At the r2SCAN meta-GGA level, the SnS-type SnTe monolayer (at +4% strain along the zigzag axis with the other axis held, in a form that is relaxed from a start with the two planes slid opposite ways, and the metals close together between the chalcogens, on the polar form's lattice) (remark: not checked against measurements) shows an energy measured from that of the polar phase of 206.55 meV per 4-atom cell.
According to r2SCAN meta-GGA, SnS-structured monolayer SnSiSeTe with Si and Se uppermost and Sn and Te lowermost (in a form that is relaxed from a start with the two planes slid opposite ways, and the metals close together between the chalcogens, on the polar form's lattice) (remark: not checked against measurements; the gap closes away from the polar form, so it's sensitive to the k-mesh) has an energy measured from that of the polar phase of -303.75 meV per 4-atom cell.